Calculated properties

1. SiO$_2$/Si$_{0.75}$Ge$_{0.25}$(110) strained to Si, Si dangling bond (backed by three Si, a centre of the Pb family) near the interface, 0.9 Å into the Si0.75Ge0.25 from interface 1, total charge 0, reaction: Si• + HCl → Si-Cl + H: DFT (r2SCAN) (remark: one path at one site in one model; the released atom ends up bonded, not free; only H's modes are counted; not checked against measurements) zero-point energy contribution to the forward reaction barrier for hydrogen (¹H) -0.147 eV, ZPE(TS) − ZPE(initial state), D isotope -0.104 eV, change in reverse barrier height due to zero-point energy, H case -0.161 eV, zero-point vibrational energy correction to the reverse activation barrier, deuterium isotope -0.114 eV, zero-point energy correction to the reaction energy, with hydrogen 0.015 eV, reaction ZPE change, products minus reactants, with D 0.010 eV
2. charge-compensated La/Ge co-doped polar orthorhombic Hf$_{0.5}$Zr$_{0.5}$O$_2$ (Pca2_1) with La on 12.5% and Ge on 6.25% of cation sites and vacancies on 3.12% of O sites, fully relaxed (zero stress), one Hf$_{13}$Zr$_{13}$La$_4$Ge$_2$O$_{62}$ SQS realization, single ferroelectric domain, Voigt axes 1 ∥ long lattice vector and 3 ∥ P counted from fluorite: r2SCAN+rVV10 (remark: not checked against measurements) piezoelectric stress coefficient e$_{33}$ -0.49 C/m2, piezoelectric stress coefficient e$_{31}$ -0.16 C/m2, piezoelectric stress coefficient e$_{32}$ -0.39 C/m2, piezoelectric stress coefficient e$_{15}$ 0.35 C/m2, piezoelectric stress coefficient e$_{24}$ 1.10 C/m2
3. gas-phase dissociative ionization e⁻ + Htfac → CF3C(OH)CHCO + CH3⁺ + 2 e⁻, parent molecule: trifluoroacetylacetone (enol): PBE0-D3(BJ)//ωB97X-D3(BJ) thermochemical reaction threshold ΔE(0 K) 13.81 eV
4. amorphous InGaZnO4 of low density (5.24 g/cm³), O atom (neighbours Zn at 1.92 Å (which has 4 O), In at 2.16 Å (5 O), In at 2.38 Å (4 O), In at 2.41 Å (6 O); 2.63 Å from the defect) at an O vacancy holding one H (charge 0; as H on metal; the missing O was bonded to 2 In and 2 Zn; nearest metals In at 2.1 Å, Zn at 2.4 Å, In at 2.4 Å, Zn at 2.6 Å and Ga at 4.1 Å): LAK on r2SCAN geometries (remark: not checked against measurements; a learned potential made the glass; this form is never the stable one in HSE06) one-third of the trace of the ¹⁷O hyperfine tensor -53.2 MHz, smallest-magnitude principal component of the oxygen-17 hyperfine interaction -42.5 MHz, principal ¹⁷O HFCC (middle in magnitude) -42.7 MHz, ¹⁷O hyperfine coupling A$_{zz}$ (largest-magnitude principal value) -74.4 MHz